Calculated properties

Q: What does PET-MAD-S 1.6 (machine-learned potential) give for RbKAg2Se2 (P4mm)?
A: The volume per atom is 27 Å^3/atom.

Task: estimate the LAK result for BaCaS2 (R-3m) (+1.6% biaxial strain in the (0001) plane).
Answer: volume per atom 29 Å^3/atom

Task: estimate the PBEsol result for ErPdSb (F-43m, No. 216).
Answer: volume per atom 23 Å^3/atom

Task: estimate the HSE06+D3(BJ) result for Ti2SnS2Se4 (P3m1).
Answer: volume per atom 21 Å^3/atom

Q: What does BEEF-vdW give for K₂GeClBr₃ (Immm, No. 71)?
A: The volume per atom is 35 Å^3/atom.

Q: What does HISS give for NbW₄Mo (C2/m, No. 12)?
A: The volume per atom is 16 Å^3/atom.

Task: estimate the PET-MAD-S 1.6 (machine-learned potential) result for Li₃Cl₂At (Imm2, No. 44) (-2.4% equibiaxial strain in (001)).
Answer: volume per atom 25 Å^3/atom

Task: estimate the HSEsol result for Cd3ZnSe4 (R3m) (at 4 GPa).
Answer: volume per atom 25 Å^3/atom

Q: What does GFN1-xTB (tight binding) give for Al5P3As2 (R3m) (-1.2% biaxial strain in the (0001) plane)?
A: The volume per atom is 21 Å^3/atom.

Q: What does PET-OMAD-S (machine-learned potential) give for ordered YSi₀.₇₅Ge₁.₂₅ (C2, No. 5)?
A: The volume per atom is 20 Å^3/atom.

Task: estimate the r²SCAN result for V₅Al (Cmmm, No. 65) (pressure: 20 GPa).
Answer: volume per atom 12 Å^3/atom

Task: estimate the MS1 result for AgSn₂ (I4/mcm, No. 140).
Answer: volume per atom 23 Å^3/atom

Task: estimate the MACE-MPA-0 (machine-learned potential) result for Ni₂AuSn₂ (P3m1, No. 156) (pressure: 12 GPa).
Answer: volume per atom 16 Å^3/atom

Task: estimate the MACE-MPA-0 (machine-learned potential) result for AlNbO₄ (Cmmm, No. 65).
Answer: volume per atom 11 Å^3/atom

Q: What does MACE-MPA-0 (machine-learned potential) give for Ca2LaNbO6 (R3)?
A: The volume per atom is 15 Å^3/atom.

Task: estimate the r²SCAN result for Li₂SrPbAs₂ (P-3m1, No. 164).
Answer: volume per atom 23 Å^3/atom

Task: estimate the SOGGA11 result for SrGa2P2 (R-3m).
Answer: volume per atom 23 Å^3/atom

Task: estimate the B3LYP result for Ta₄Rh₄Ga₂BiSb (I-4, No. 82).
Answer: volume per atom 19 Å^3/atom

Task: estimate the optB86b-vdW result for Sc₄SbS₄ (I4/m, No. 87).
Answer: volume per atom 21 Å^3/atom

Q: What does PET-MAD-S 1.6 (machine-learned potential) give for In₅GaN₆ (P3m1, No. 156)?
A: The volume per atom is 15 Å^3/atom.

Q: What does EAM (force field) give for Ta5W (P-3m1)?
A: The volume per atom is 18 Å^3/atom.

Q: What does r²SCAN+D3(BJ) give for RbKAlF5 (Pmmm)?
A: The volume per atom is 17 Å^3/atom.

Q: What does r²SCAN give for RbBiCl3F (Cm)?
A: The volume per atom is 31 Å^3/atom.

Task: estimate the PET-OMAD-S+D3(BJ) (machine-learned potential) result for half-Heusler TiIrSb (F-43m, No. 216) (+2.4% [110] uniaxial strain).
Answer: volume per atom 19 Å^3/atom